Simulation summary

Compound; Symmetry; System; Functional; Peak tensile stress σ_max of the ideal crystal [GPa]; Strain at ultimate tensile strength (UTS) [%]
rock-salt LaN; Fm-3m; along: 1 0 0; r2SCAN+rVV10; 13.3; 20